Computed values

[LDA] SrBa3O4 (Cmmm): computed band gap = 1.73 eV
[r2SCAN] V6MoSi (Pm-3): computed band gap = 0.00 eV